First-principles data

| crystal | symmetry | case | theory | avg. NN distance r_NN [Å] | height difference between the highest and lowest nuclei in the film [Å] | closest atom–atom distance [Å] |
|---|---|---|---|---|---|---|
| PtPdIn intermetallic | C2/m | (0 1 0) slab, d_slab = 6.2 Å | r2SCAN | 2.737 | 4.338 | 2.725 |